Simulation summary

## (Ca, Ta)-codoped w-AlN with Ca on 16.7% and Ta on 8.33% of cation sites, stress-free, one quasi-random Al36Ca8Ta4N48 cell, lowest unconstrained path found for polarization reversal in 48 formula units
LDA results
remark: not checked against measurements
polarization reversal barrier: 70.3 meV per formula unit

## tetragonal (P42/nmc) Hf0.5Zr0.5O2 with Ti on 6.25% of the cation sites, clamped to the polar phase's (111) plane at +1% biaxial strain, in its own lowest orientation, one quasi-random Hf15Zr15Ti2O64 cell
r2SCAN+rVV10 results
remark: the tetragonal cell is distorted, and is tetragonal only on average
average Z*_Born(Ti): 5.22 e
average Z*_Born(Hf): 5.30 e
average Z*_Born(Zr): 5.40 e
average Z*_Born(O): -2.67 e

## SiCl4 on fluorinated monoclinic HfO2(001) with F_br at 7.6 nm⁻², coverage 0.95 per nm², reacted: split into SiCl3 (on Hf and O) and Cl (on Hf), 1 Si-Cl bond opened
rev-vdW-DF2//r2SCAN+rVV10 results
remark: not checked against measurements; one of several forms of this termination; the surface is metastable, as it has a lower form; other products may be lower
energy change on reactive adsorption of the gas-phase molecule (negative if exothermic): -1.31 eV

## rutile TiO2 with 2 Al_Ti and 1 V_O per 16-f.u. cell, lowest arrangement found, (110) film strained 50% of the way to the lattice of MoO2, space group Cm, the ideal rutile cell's axes a ≤ b, single domain at 0 K and fixed strain
r2SCAN+rVV10 with PBEsol's Born charges and ε∞ results
remark: this method missed its lab check; the rutile cell can't hold a distortion that may lower it; for one orientation of the dopants; the cell is polar, so this may be a frozen ferroelectric's response; undoped rutile TiO2 comes out much too soft
large-signal out-of-plane permittivity over ±1 MV/cm: 59.0
out-of-plane ΔP at 1 MV/cm (stiffer polarity): 5.11 μC cm⁻²
electrostatic energy density stored at 1 MV/cm in the dielectrically stiffer direction along the film normal: 2.50 J/cm³

## TiSi2 (Fddd), cleavage fracture on (110) planes, C54 structure, axes b < a < c, cut between atomic planes 0.72 Å apart, with Si outermost on both sides
r²SCAN results
remark: r2SCAN probably overstates the clean faces' magnetism
unrelaxed separation energy at an opening displacement of 1.05 Å: 2.604 J m⁻²
unrelaxed separation energy at an opening displacement of 1.4 Å: 3.453 J m⁻²
unrelaxed separation energy at an opening displacement of 1.9 Å: 4.214 J m⁻²
unrelaxed separation energy at an opening displacement of 2.6 Å: 4.636 J m⁻²
unrelaxed separation energy at an opening displacement of 3.6 Å: 4.842 J m⁻²
unrelaxed cleavage energy at full separation: 4.931 J m⁻²

## A15 V3Sb (Pm-3n), r2SCAN structure
r2SCAN + spin-orbit coupling results
areal ballistic conductance for transport normal to the (001) plane: 0.229 ×10¹⁵ S/m²
areal ballistic conductance for transport normal to the (110) plane: 0.237 ×10¹⁵ S/m²
areal ballistic conductance for transport normal to the (111) plane: 0.240 ×10¹⁵ S/m²

## low-density amorphous structure of InGaZnO4 at 5.24 grams per cubic centimetre, O atom (bonded to 3 In and 1 Ga; 2.54 Å from the defect) at an O vacancy (charge 0; the missing O was bonded to 1 In, 1 Ga and 1 Zn; nearest metals Ga at 1.5 Å, Zn at 1.7 Å, In at 2.3 Å, Zn at 3.0 Å and Zn at 3.2 Å)
LAK on r2SCAN geometries results
remark: such values missed their lab check; a learned potential made the glass; the structure isn't a minimum in HSE06
¹⁷O quadrupole coupling constant (C_Q): -3.56 MHz

## regular Si-Si bond with added O near the SiO2/Si(001) interface (model 3), 1.6 Å into the Si from interface 1
r²SCAN results
remark: one site in one model; not checked against measurements
E_b(O) at constant q = +1 (vs. free O atom, E_b > 0 means bound): 6.99 eV
E_b(O) at constant q = 0 (vs. free O atom, E_b > 0 means bound): 7.21 eV
dissociation energy to release a free O atom with the Fermi level at the VBM of Si (positive if bound): 7.21 eV
E_b vs. free O atom (E_F at Si midgap, positive if bound): 7.21 eV
binding energy relative to an isolated O atom with the Fermi level at the Si conduction band minimum (positive = bound): 7.21 eV

## low-cristobalite SiO2(101) carrying 4.9 surface-bound NH2 species per nm², RuO4 adsorbed, 1.63 nm² cell, gas at 10 Pa
transition-state theory on optB88-vdW//r2SCAN+rVV10 results
remark: not checked against measurements; the slab has a lower form; the surface is metastable, as it has a lower form
log10 of the equilibrium fractional coverage by the intact molecule at 250 °C, ignoring reactions: -7.7

## rutile TiO2 with 2 Al_Ti and 1 V_O per 8-f.u. cell, lowest arrangement found, (110) film clamped to the lattice of IrO2, space group Cm
LDA results
remark: not checked against measurements
deformation energy vs. the unstressed lattice: 131.4 meV per formula unit
average in-plane stress (tensile positive): 9.9 GPa
in-plane misfit strain from the basal lattice constant (tensile positive): -1.42 %
in-plane epitaxial strain applied through c (positive for tension): 7.26 %

## mono-Cl-terminated Si(100)-(2×1) (one Cl bonded to each dimer atom), etch step (*Si)GeCl3 + HCl(g) → *SiH + GeCl4(g) (HCl breaking the last Ge-Si back bond; once the site has reacted with 2 Cl2; Ge in place of the reacting Si atom), 1.18 nm² cell
rev-vdW-DF2//r2SCAN+rVV10 results
remark: r2SCAN+rVV10 missed its lab check on barriers; includes the strain of a crowded layer
activation energy barrier, intermediate as reference: 0.60 eV
transition-state energy relative to the separated reactants: 0.11 eV
reverse barrier from the adsorbed products: 2.39 eV

## interstitially incorporated Ru in amorphous GeSe2, charge +1, Fermi level at mid-gap, mean over cells' lowest sites
PBEsol on r2SCAN geometries results
remark: not checked against measurements; a learned potential made the glass; the guest binds to a flaw of the glass in some cells; an electronic state is unsure
E_sol (ref. bulk Ru): 0.06 eV
E_sol (ref. free Ru atom): -7.71 eV